compound; space group; method; remark; ⟨ε∞⟩; long-wavelength index of refraction (isotropic average)
Au1 Na1 Rb1 Sb1; #40; r2SCAN; doubtful; 7.967; 2.823